Calculated properties

Task: estimate the hybrid DFT (HSE06) result for interstitial Ni in monoclinic HfO2 [P21/c] (charge +1, spin 1/2, about Ci symmetry).
Answer: net unpaired spin on all hafnium atoms combined -0.03 electrons, net unpaired spin on all nickel atoms combined 0.90 electrons and net unpaired spin on all oxygen atoms combined 0.12 electrons